Computed values

r2SCAN with core polarisation predicts that the negatively charged NV center in diamond at a strain of (+1%, +1%, +1%) and a ¹³C abundance of 2.5% has a Fermi contact hyperfine coupling a of ¹³C at C1 of 141 MHz.